Relaxed structures from a DFT study of Sc on Zn's site in Zn2SnO4 (P4122)

They can include metastable forms and reference structures, such as a clean host or a free molecule. Learned potentials proposed many of the starting structures, and made any amorphous part.

A periodic cell (O64ScSn16Zn31, net moment 1 μB), relaxed in DD-RSH-CAM with forces of up to 0.21 eV/Å left:
112
Lattice="6.133 6.133 -8.6148 6.133 -6.133 -8.6148 -6.133 6.133 -8.6148" pbc="T T T"
O 6.029 4.577 -23.651
Zn 4.684 6.127 -23.64
O 4.541 3.208 -21.647
O 4.551 6.047 -21.579
Zn 6.136 4.736 -21.536
O 7.725 3.204 -21.437
Zn 4.58 7.68 -20.441
O 2.941 4.538 -19.483
Sn 7.581 3.072 -19.39
O 6.226 4.559 -19.437
O 2.923 1.585 -19.279
O 6.223 1.581 -19.331
O 9.065 1.596 -19.268
O 2.924 7.731 -19.278
Zn 4.599 4.6 -18.306
O 1.568 0.108 -17.259
O 7.703 0.08 -17.279
O 1.562 2.903 -17.338
O 7.725 2.936 -17.332
O 1.577 6.222 -17.284
O 1.593 9.069 -17.33
O 4.562 0.078 -17.184
O 10.695 0.106 -17.203
Sn 3.11 1.45 -17.238
Zn 6.132 1.394 -17.231
Sn 9.157 1.45 -17.222
O 4.553 6.227 -17.18
Sn 3.065 7.584 -17.229
O 4.54 2.937 -17.131
Zn 7.665 4.599 -16.156
Zn 1.549 4.606 -16.143
Zn 1.556 10.686 -16.13
O -0.093 1.583 -15.15
O 3.198 1.595 -15.193
O 9.34 1.584 -15.181
O 3.202 7.726 -15.18
Zn 4.74 -0.002 -15.071
O 6.041 1.581 -15.131
Sn -1.478 3.082 -15.051
Sn 4.682 3.07 -15.074
Zn -1.394 6.143 -15.077
Zn 4.735 6.137 -15.079
O -0.087 7.718 -15.13
Sn -1.446 9.204 -15.083
O 3.203 -1.591 -14.971
O 9.336 -1.58 -14.972
O -0.099 4.545 -15.031
O 3.197 4.538 -14.977
O 6.037 4.558 -15.026
Zn 1.567 1.55 -13.979
Zn 7.663 1.55 -13.984
Zn 1.55 7.682 -14.002
O 4.542 -2.93 -13.025
O 4.553 -0.089 -12.973
O -1.6 3.196 -13.019
O 4.538 3.204 -13.027
O -1.581 6.042 -12.98
O 4.554 6.045 -12.972
Sn 9.198 -1.45 -12.918
Sn 3.065 -1.449 -12.92
Zn 6.13 -1.392 -12.927
O 1.577 -0.088 -12.876
O 7.711 -0.091 -12.868
Zn 0.001 4.74 -12.921
Sn 3.065 4.684 -12.927
Zn 6.128 4.736 -12.927
O 1.578 6.044 -12.875
O 7.73 -2.937 -12.83
O 1.589 3.203 -12.822
O 7.722 3.209 -12.815
Zn -1.533 7.684 -11.862
Zn 4.563 7.683 -11.867
Zn 4.581 1.549 -11.846
O 2.934 -1.595 -10.87
O 2.928 4.542 -10.876
O -3.206 4.553 -10.874
Sn 7.609 -3.048 -10.799
O 6.229 -1.587 -10.817
Zn 1.396 0.004 -10.768
Zn 7.526 0.01 -10.77
Sn 1.448 3.064 -10.768
Sn 7.578 3.07 -10.764
O 0.09 4.553 -10.825
O 6.235 4.576 -10.811
Zn 1.39 6.131 -10.777
O 6.225 -4.549 -10.697
O 0.088 1.579 -10.718
O 2.929 1.594 -10.668
O 6.218 1.585 -10.717
Zn 4.582 -1.526 -9.705
Zn -1.54 4.571 -9.697
Zn 4.575 4.551 -9.717
O 1.577 0.093 -8.667
O 1.592 2.933 -8.719
Sc 6.13 -4.729 -8.616
O 4.553 0.09 -8.563
Zn -0.001 1.4 -8.617
Zn 6.132 1.398 -8.617
Sn 3.064 1.451 -8.62
O 4.57 -3.228 -8.512
O -1.595 2.932 -8.513
O 4.538 2.935 -8.516
Zn 1.539 4.572 -7.535
O 3.207 1.598 -6.571
O -0.091 1.579 -6.515
Sn -1.45 3.065 -6.464
O 3.19 -1.597 -6.363
O -0.092 4.554 -6.407
Zn 1.551 1.546 -5.408
Sn 3.065 -1.45 -4.313
O 1.58 -0.086 -4.268
Zn 1.446 -0.006 -2.208
